DFT results

| Compound | Symmetry | System | Theory | Remark | top zone-centre optical mode [cm⁻¹] |
|---|---|---|---|---|---|
| Ag1 As1 Cu2 Te4 | No. 121 | +1.6% (001) biaxial strain | r2SCAN meta-GGA | without LO-TO splitting | 195 |
| Ba1 Cu2 S3 Se1 Si1 | No. 1 | - | r2SCAN meta-GGA | without LO-TO splitting | 512 |